r²SCAN predicts that Na2C2 (No. 71) has a density of 1.61 g/cm3 and an energy above the convex hull of competing phases of 125 meV atom⁻¹. Measurements on Na2C2 (tetragonal, I41/acd) find a density of 1.575 g/cm³.
r²SCAN gives Na2LiNb2O6 (No. 148) a density of 4.25 g/cm3 and an energy of cohesion of 5.60 eV per atom.
r²SCAN+rVV10 predicts that KAg2SbS4 (No. 121) has a density of 4.26 g/cm3, an energy above the convex hull of competing phases of 8 meV atom⁻¹ and an energy of cohesion of 3.27 eV per atom.
r²SCAN predicts that Rb3Ca2F7 (No. 139) has a density of 3.46 g/cm3, an energy above the convex hull of competing phases of 4 meV atom⁻¹ and an energy of cohesion of 4.62 eV per atom.
r²SCAN gives AlGeSbO6 (No. 149) a density of 6.07 g/cm3, an energy above the convex hull of competing phases of 164 meV atom⁻¹ and an energy of cohesion of 5.00 eV per atom.
r²SCAN+rVV10 predicts that Sb2AsSe2 (C2/m) has a density of 5.85 g/cm3, an energy above the convex hull of competing phases of 38 meV atom⁻¹ and an energy of cohesion of 2.97 eV per atom.
r²SCAN predicts that RbSrF3 (No. 11) has a density of 3.47 g/cm3 and an energy of cohesion of 4.65 eV per atom.
r²SCAN predicts that K2SrTa2O7 (No. 139) has a density of 6.16 g/cm3, an energy above the convex hull of competing phases of -63 meV atom⁻¹ and an energy of cohesion of 6.28 eV per atom.
r²SCAN gives Lu2Ni8Be9 (No. 166) a density of 7.46 g/cm3, an energy above the convex hull of competing phases of 86 meV atom⁻¹, an energy of cohesion of 4.55 eV per atom and a Fermi-level density of states of 0.68 per eV per atom.
r²SCAN gives K2Au2Sn (No. 43) a density of 6.31 g/cm3, an energy above the convex hull of competing phases of -27 meV atom⁻¹ and an energy of cohesion of 2.77 eV per atom.
r²SCAN predicts that Ta3Fe2SiC3 (No. 123) has a density of 11.63 g/cm3, an energy above the convex hull of competing phases of 53 meV atom⁻¹, an energy of cohesion of 7.23 eV per atom and a Fermi-level density of states of 0.23 per eV per atom.
r²SCAN+rVV10 gives K2PtSe2 (No. 71) a density of 5.43 g/cm3, an energy above the convex hull of competing phases of -98 meV atom⁻¹ and an energy of cohesion of 3.74 eV per atom.
PBE gives Si5B2S (I-42m) a density of 2.55 g/cm3, an energy above the convex hull of competing phases of 118 meV atom⁻¹, an energy of cohesion of 4.82 eV per atom and a Fermi-level density of states of 0.05 per eV per atom.
r²SCAN+rVV10 gives BiGeTaO6 (No. 2) a density of 8.83 g/cm3, an energy above the convex hull of competing phases of 37 meV atom⁻¹ and an energy of cohesion of 5.81 eV per atom.
r²SCAN predicts that Mg2CdBi2 (No. 160) has a density of 5.98 g/cm3, an energy of cohesion of 1.95 eV per atom and a Fermi-level density of states of 0.096 per eV per atom.
r²SCAN predicts that Cs2Tc3FeAs4 (P4/nmm) has a density of 6.34 g/cm3, an energy above the convex hull of competing phases of 82 meV atom⁻¹, an energy of cohesion of 3.99 eV per atom and a Fermi-level density of states of 0.82 per eV per atom.
r²SCAN gives Co8Pt (No. 139) a density of 10.74 g/cm3, an energy above the convex hull of competing phases of 35 meV atom⁻¹, an energy of cohesion of 4.85 eV per atom and a Fermi-level density of states of 0.71 per eV per atom.
PBE gives LiBaP (P-6m2) a density of 3.82 g/cm3, an energy above the convex hull of competing phases of 34 meV atom⁻¹ and an energy of cohesion of 3.24 eV per atom.
r²SCAN gives Li2MnF6 (No. 180) a density of 1.38 g/cm3, an energy above the convex hull of competing phases of 125 meV atom⁻¹ and an energy of cohesion of 4.14 eV per atom.
r²SCAN predicts that YCu2Ga2 (No. 139) has a density of 6.99 g/cm3, an energy of cohesion of 4.00 eV per atom and a Fermi-level density of states of 0.46 per eV per atom.
r²SCAN+U predicts that BaU2O7 (No. 141) has a density of 7.82 g/cm3 and an energy above the convex hull of competing phases of -16 meV atom⁻¹.
r²SCAN predicts that Li2TeCl6 (No. 162) has a density of 2.90 g/cm3, an energy above the convex hull of competing phases of 59 meV atom⁻¹ and an energy of cohesion of 2.74 eV per atom.
r²SCAN predicts that Sr2ScOsO6 (No. 225) has a density of 6.55 g/cm3 and an energy of cohesion of 6.06 eV per atom.
PBE predicts that Cs3OI (No. 194) has a density of 4.10 g/cm3, an energy above the convex hull of competing phases of -44 meV atom⁻¹ and an energy of cohesion of 2.59 eV per atom.